Calculated properties

Crystal  Symmetry  System  Theory  Remark  Result
disilicon dinitride oxide  Cmc2$_{1}$  Sc incorporated on the Si sublattice (Sc$_{Si}$), total magnetic moment 1 μB for q = 0 and 0 μB for q = -1  DFT-HSE06  -  mass-weighted displacement ΔQ between the charge states (0/-1) 2.02 amu^½ Å; largest displacement of an atom between the charge states (0/-1) 0.22 Å
interstitial O near the Al$_{2}$O$_{3}$/GaAs(001) interface, the GaAs being Ga-terminated  -  8.1 Å into the GaAs from interface 2, the lower cation-terminated (001) face of GaAs against Al2O3, bonded to 1 As + 1 Ga at charge 0, bonded to 4 Ga at charge -2  DFT-HSE06  one site in one model  net spin moment (charge state 0) 0.00 μB; length of the O atom's shortest bond, to As (charge state 0) 1.742 Å; intrinsic atomic orbital (IAO) charge of the O atom (charge state 0) -0.82 e
reaction Ir(C2H4)2(Cp)* → Ir(C2H4)(Cp)* + C2H4* on Ir(211)  -  -  harmonic transition-state theory on optB88-vdW//rev-vdW-DF2  the same calculation in rev-vdW-DF2 missed its lab check on barriers; it probably has a faster way to split; only an estimate, as no saddle converged; further bonds break past the saddle  log10 of the reaction probability per collision from the gas (300 °C) 0.0
aqueous cleavage of the Si-B bond of SiF3-BH3⁻ (a cluster model of boron-doped silicon) by water  -  3 additional explicit water molecules, pure water, associative mechanism  LC-ωPBE-D3(BJ)/SMD//B3LYP-D4  this method missed its lab check  Gibbs energy of the product complex relative to the separated reactants (25 °C) -30.1 kJ/mol
amorphous InGaZnO$_{4}$ surface model (OH coverage = 6.9 nm⁻²)  -  band of the symmetric N-C stretch of CH2 bonded to C and N (mixed with the C-C stretch of CH3 bonded to C; rock of CH3 bonded to C; the higher in wavenumber of 2 such; one mode per cell) at the reacting site before the step O-H* + O-SiH2(NEt2)* → (O)2SiH2* + HNEt2 (earlier: SiH2(NEt2)2 binds at O-H and loses NEt2 as HNEt2), cell area 1.2 nm²  r²SCAN+rVV10  such values missed their lab check in r2SCAN+rVV10; one small patch, and a learned potential made the glass  harmonic wavenumber 1039 cm-1
hydroxyl-terminated α-Al$_{2}$O$_{3}$(0001) (15.3 μ-OH/nm²)  -  band of the symmetric Al-O stretch of OH bonded to two Al (one mode per cell) at the reacting site after the step O-H* + (O)2HfCl2* → (O)3HfCl* + HCl (earlier: HfCl4 binds at O-H and loses Cl as HCl, then the grafted group loses Cl as HCl to another O-H), cell area 1.4 nm²  r²SCAN+rVV10  the product may have lower forms; less sure, as it couples to atoms that were held  share of the named motion in the band 44 %
clean Si(001)-2x1  -  reaction SiH2Br2(g) → SiH2Br* + Br* (dissociative adsorption; the two halves go to the two atoms of one dimer) at whichever two nearby dimer atoms give the lowest path (bare Si and bare Si), 2.36 nm² surface cell  RPBE//r²SCAN+rVV10  not checked against measurements  adsorption energy before reaction (negative if bound) 0.19 eV
amorphous In-Ga-Zn oxide (In:Ga:Zn = 1:2:1)  -  Ga atom (neighbours O at 1.83, 1.86 and 1.92 Å; H at 1.54 Å; nearest metal In at 3.09 Å; 1.54 Å from the defect) at an O vacancy holding two H (charge 0; as two H on metals; the missing O was bonded to 2 Ga and 1 Zn; nearest metals Ga at 1.7 Å, Zn at 2.6 Å, Ga at 2.6 Å, Ga at 3.1 Å and Ga at 3.1 Å)  DFT-r2SCAN  not checked against measurements; a learned potential made the glass; includes a lasting rearrangement of the glass; with the core hole its sign may differ  initial-state Ga 1s binding-energy shift (relative to its element's mean in the defect-free film) 0.25 eV; initial-state Ga 1s binding-energy shift (relative to the same atom without the defect) 0.25 eV
thermal ALD of CoSi on Co/Si-terminated CoSi(100) from Co(iPr-amd)2, then SiH3N(CH3)2  -  doses: 10 Pa for 2 s then 100 Pa for 10 s, with 5 s purges, iPr-amd: N,N'-diisopropylacetamidinate  a mean-field microkinetic model on RPBE//rev-vdW-DF2 (worse than guessing on published processes)  this model missed its lab check; growth from the precursor alone may be false; the precursor already loosens a ligand as it lands; the model has no sink for the precursor's carbon, so any that stays limits growth; the precursor may be bound too weakly, as this method favours another spin; no growth of CoSi, with solid Si3N4 favoured; that may be false, as this functional puts deposition too far uphill  net Co growth per cycle (100 °C) 0.00 atoms/nm²; net Si growth per cycle (100 °C) 0.00 atoms/nm²
hafnium oxide  Pca2$_{1}$  F-Sr pair (F$_{O}$–Sr$_{Hf}$), charge 0, spin 1/2, on the O site with 3 Hf at a mean 2.10 Å, about C1 symmetry, nucleus: O with 3 Hf at 2.03 to 2.14 Å, 4.54 Å from the atom with the most spin  DFT-HSE06  this charge is never the stable one; the electron may be partly the host's own  isotropic ¹⁷O hyperfine coupling a -2.38 MHz; axial ¹⁷O hyperfine coupling b (A∥ = a + 2b) -2.58 MHz; quadrupole coupling eQVzz/h of ¹⁷O 1.58 MHz; field-gradient asymmetry η 0.64; net spin on the atom (in its Voronoi cell) 0.014 electrons; net p spin on the atom (in its PAW sphere) 0.012 electrons
alpha-gallium nitride  -  Zn-vacancy pair (Zn$_{Ga}$–V$_{Ga}$), charge -1, spin 3/2, about C1 symmetry, nucleus: Ga with 4 N at 1.90 to 1.97 Å, 1.9 Å from the atom with the most spin  DFT-HSE06  -  quadrupole coupling eQVzz/h of ⁶⁹Ga 14.1 MHz; field-gradient asymmetry η 0.83; net spin on the atom (in its Voronoi cell) -0.004 electrons; net s spin on the atom (in its PAW sphere) -0.006 electrons; net p spin on the atom (in its PAW sphere) -0.011 electrons; net d spin on the atom (in its PAW sphere) 0.010 electrons
non-crystalline ZnSnO$_{3}$  -  reaction Zn-O + H2O → Zn-OH + H-O of one molecule with one Zn-O bond, for one 2 Å Zn–O bond chosen for a low-energy transition state, attacked Zn bonded to 4 O, leaving O bonded to 2 Zn and 1 Sn at 97° and 125° to that bond  r²SCAN+rVV10  a learned potential made the glass; other bonds change too; includes a lasting rearrangement of the glass  zero-point correction to the energy of the molecule beside the bond before it reacts (relative to the free gas and the empty glass) 0.13 eV; zero-point correction to the transition-state energy (relative to the free gas and the empty glass) 0.06 eV; zero-point correction to the reaction energy (from the free gas and the empty glass) 0.10 eV
Si-rich a-SiN:H with 13 at.% H (Si$_{52}$N$_{56}$H$_{16}$ model)  -  one Ar atom, at one cell's bottleneck, in a ring of 6 Si and 4 N atoms, centred 1.06 Å from the nearest atom of the undisturbed glass, closest contact Ar to H 2.13 Å, at the transition state  r²SCAN+rVV10  the glass is a bond-switching model  harmonic wavenumber of the guest with the glass held still (highest mode) 380 cm-1; harmonic wavenumber of the guest with the glass held still (2nd highest mode) 290 cm-1
platinum  Fm-3m  Cl_i at the 1/2⟨110⟩ 60° dislocation, b = 1/2⟨110⟩, ξ ∥ ⟨110⟩, (111) glide plane, defect repeated periodically every 8.3 Å along the line  DFT-PBEsol  -  distance from Cl to its nearest atom (at the core) 2.34 Å; Löwdin charge of Cl (at the core) 0.00 e; distance of its best site from the core's centre 1.9 Å; excess Voronoi volume of its best site in the clean core 5.4 %
non-crystalline In$_{2}$O$_{3}$  -  one H2O molecule  rev-vdW-DF2 on r²SCAN+rVV10 geometries  not checked against measurements; a learned potential made the glass; for the intact gas, which may also react with the glass; in some cells the energy may include a settling of the glass, or a lower site may be missing  solution energy at the lowest site (from the free gas, negative if bound, median over 5 cells) 0.16 eV
amorphous SiO2 on β-Ga2O3(-201)  -  O vacancy (charge 0; 1.3 Å into the amorphous SiO2 from the interface; nearest its centre are O at 1.8 Å, Si at 2.6 Å and O at 2.6 Å) in a stack  PBEsol on HSE06 geometries  atoms' shifts narrowly missed their lab check; one small model of the interface  initial-state O 1s binding-energy shift caused by the defect (one atom 1.8 Å from the defect's centre) -2.10 eV; initial-state Si 2p binding-energy shift caused by the defect (one atom 2.6 Å from the defect's centre) -1.79 eV; initial-state O 1s binding-energy shift caused by the defect (one atom 2.6 Å from the defect's centre) 0.30 eV; initial-state Si 2p binding-energy shift caused by the defect (one atom 2.9 Å from the defect's centre) 0.25 eV; initial-state O 1s binding-energy shift caused by the defect (one atom 3.0 Å from the defect's centre, the 3rd highest in value of 3 sorts there) -0.74 eV; initial-state O 1s binding-energy shift caused by the defect (one atom 3.0 Å from the defect's centre, the 2nd highest in value of 3 sorts there) -0.59 eV
nitrogen on the oxygen site near the interface of SiO$_{2}$ on polar-face Al$_{0.25}$Ga$_{0.75}$N  -  5.5 Å into amorphous SiO$_{2}$ from interface 2 (N face, (000-1), of Al$_{0.25}$Ga$_{0.75}$N), site bonded to 2 Si  HISS  one site in one model; the same calculation in HSE06 missed its lab check  transition level above valence band of Al0.25Ga0.75N (+1/0) 2.81 eV
the reaction Mo(PhEt)2* + O* → Mo(cyclo[C(CHCH3)CHCHCHCHCH])(PhEt)* + OH* on Mo(321) precovered with 7.8 O per nm²  -  1.67 nm² cell, PhEt: ethylbenzene  rev-vdW-DF2  this method missed its lab check on clean surfaces' barriers; a pose with a barely broken bond is lower; an adsorbate's ring lies on the surface, and has nearly left its metal; an adsorbed state may be short-lived; the layer rearranges into a higher form than its reference, and a lower one may exist; the barrier may be far too high, as the path may not begin at the reactant's lowest pose; only an estimate, as no saddle converged  activation barrier from the separately adsorbed reactants 1.94 eV
ZnO (P63mc) with Tl on 6.25% of the Zn sites (2.6×10²¹ cm⁻³)  -  periodic array of neutral dopants, at the undoped r2SCAN lattice, no spin-orbit coupling  LAK on r²SCAN geometries  not checked against measurements  shift on doping of the lowest level into which the conduction band edge splits -0.736 eV; spectral weight of the lowest level into which the conduction band edge splits 78 %; shift on doping of the second-lowest level into which the conduction band edge splits 1.487 eV; spectral weight of the second-lowest level into which the conduction band edge splits 19 %
β-Ga2O3  C2/m  Fe on Ga's site next to Si on Ga's site, in its lowest form at each charge  DFT-r2SCAN  the pair may not be bound; its two charges lie on unlike sites or axes; not checked against measurements  transition level above valence band (+2/+1) 0.26 eV; pressure coefficient of the transition level's height above the valence band (+2/+1) 16 meV/GPa; pressure coefficient of the transition level's depth below the conduction band (+2/+1) 29 meV/GPa
otherwise clean GaP(110) surface  -  reaction H* + H* → H2(g) (recombinative desorption) at two top atoms that face each other across a trough (Ga-H and P-H), 1.25 nm² supercell  RPBE//r²SCAN+rVV10  r2SCAN+rVV10 missed its lab check on barriers  activation barrier 0.70 eV
N dangling bond (two Si back-bonds) carrying added F in the interface region of Si$_{3}$N$_{4}$ on polar Al$_{0.25}$Ga$_{0.75}$N  -  Si$_{3}$N$_{4}$/Al$_{0.25}$Ga$_{0.75}$N interface #2 (N-polar, (000-1)), 4.6 Å on the amorphous Si$_{3}$N$_{4}$ side  DFT-HSE06  one site in one model; the site was built around H, so may be tight; a lower structure may be missing; a nearby site is lower; a lower state of another sort isn't counted; not checked against measurements  passivation reaction energy (negative if exothermic) exchanging atoms with F2 molecules (Fermi level at mid-gap of Al0.25Ga0.75N) -1.35 eV; passivation reaction energy (negative if exothermic) from HF, releasing 1/2 H2 (Fermi level at mid-gap of Al0.25Ga0.75N) 1.55 eV
reaction Rh(CH$_{3}$C(O)CHC(CH$_{2}$)O)(acac)2* → Rh(acac)2* + CH$_{3}$C(O)CHC(CH$_{2}$)O* on Rh(100)  -  acac: acetylacetonate  optB88-vdW//rev-vdW-DF2  this method puts whole depositions too far uphill  reaction energy (each species adsorbed separately) -0.15 eV
amorphous In-Ga mixed oxide with a molar In-to-Ga ratio of 1:5  -  O atom (of a hydroxyl; neighbours Ga at 1.90 Å (which has 4 O), In at 2.27 Å (6 O), In at 2.35 Å (6 O); H at 0.972 Å; 0.97 Å from the defect) at interstitial H (charge +1; as a hydroxyl; nearest metals Ga at 2.3 Å, In at 2.6 Å, Ga at 2.7 Å, In at 2.9 Å and In at 2.9 Å), spectrum broadened by 1 eV, photon energies calibrated using the experimental ZnO peak  r²SCAN with a full core hole  not checked against measurements; a learned potential made the glass  peak cross-section of the O K-edge absorption (1st of 4 peaks) 1.35 Mb; peak cross-section of the O K-edge absorption (2nd of 4 peaks) 0.89 Mb; peak cross-section of the O K-edge absorption (3rd of 4 peaks) 0.82 Mb; peak cross-section of the O K-edge absorption (4th of 4 peaks) 0.44 Mb
Na/1T-ZrS$_{2}$ monolayer (single adatom)  -  -  HSE06//r²SCAN+rVV10  the same calculation in r2SCAN+rVV10 missed its lab check on barriers; the program warned about an electronic state; may depend on the cell and k-mesh  hopping diffusion barrier in the easiest direction 0.135 eV
rhombohedral lanthanum aluminate  R-3c  Cu incorporated on the Al sublattice (Cu$_{Al}$), total magnetic moment 0 μB for q = +2 and 1 μB for q = +1  DFT-r2SCAN  the spin is unsure; one charge would lose its carrier to a band  mass-weighted displacement ΔQ between the charge states (+2/+1) 1.36 amu^½ Å; largest displacement of an atom between the charge states (+2/+1) 0.09 Å
H diffusion along the coincidence interface of Ru(0001) with β-Si3N4(0001)  -  25:3 surface unit cells, twist angle 30°, in-plane strain in Si$_{3}$N$_{4}$ of 2.6% and 2.6%  DFT-r2SCAN  this method missed its lab check; an idealized interface  energy of the substitutional H above the most stable state of H there 1.34 eV; energy of the interstitial H above the most stable state of H there 0.00 eV
4H-silicon carbide  -  F-vacancy pair (F$_{C}$–V$_{C}$), hexagonal and quasi-cubic C sites, net spin 1 μB at charge +2 and 0 μB at charge +1, metastable configuration at charge +2  HISS  it has rearranged away from the named sites; this method missed its lab check  transition level above valence band (+2/+1) 1.02 eV; transition level below conduction band (+2/+1) 2.67 eV
protolysis SiH$_{3}$N(CH$_{3}$)$_{2}$ + H$_{2}$O$_{2}$ → SiH$_{2}$(N(CH$_{3}$)$_{2}$)(OOH) + H$_{2}$ (gas phase)  -  -  r²SCAN-D4//ωB97X-D3(BJ)  -  reaction enthalpy at 298 K -104.0 kJ/mol
polar orthorhombic (Pca21) HfO2 with Sc on 3.12% of the cation sites and P on 3.12% of the cation sites  -  stress-free, one quasi-random Hf30ScPO64 cell, single domain, axis 1 the long one and 3 along the polarization as counted from fluorite  DFT (LDA)  not checked against measurements  piezoelectric constant e33 -1.31 C/m²; piezoelectric constant e31 -1.42 C/m²; piezoelectric constant e32 -1.40 C/m²; piezoelectric constant e15 -0.15 C/m²; piezoelectric constant e24 0.69 C/m²
interstitial hydrogen near the interface of SiO$_{2}$ with Si$_{0.5}$Ge$_{0.5}$(001) pseudomorphically strained to Si  -  amorphous SiO$_{2}$ layer, 0.6 Å away from interface 1, bonded to 1 silicon atom(s) when the charge is +1 and 1 when it is -1  DFT-r2SCAN  one site in one model; includes a wider rearrangement of the stack; its rebonding leaves an atom further out short of a bond; the same calculation in HSE06 missed its lab check  transition level above valence band of Si0.5Ge0.5 (+1/0) 0.15 eV
amorphous 1:3:2 indium-gallium-zinc oxide  -  O atom (of a hydroxyl; neighbours Ga at 1.91 Å (which has 4 O), Ga at 1.94 Å (5 O); H at 0.997 Å; 1.0 Å from the defect) at interstitial H (charge +1; as a hydroxyl; nearest metals Ga at 2.4 Å, Ga at 2.5 Å, Ga at 2.5 Å, Zn at 2.6 Å and In at 3.1 Å)  r²SCAN with half a core hole  such values missed their lab check; a learned potential made the glass  shift of the onset of the O K-edge absorption (relative to the same atom without the defect) 1.78 eV; shift of the centroid of the O K-edge absorption (relative to the same atom without the defect) 1.42 eV